We ran r2SCAN on CaZnCdGaAl in C2 and found that its a is 5.876 Å, its unit-cell parameter b is 11.90 Å, its lattice constant c is 4.127 Å, its mass per unit volume is 5.085 g/cm3, its mean nearest-neighbour (NN) spacing is 2.706 Å and its Zn–neighbour distance averaged over the 5 closest atoms is 2.714 Å.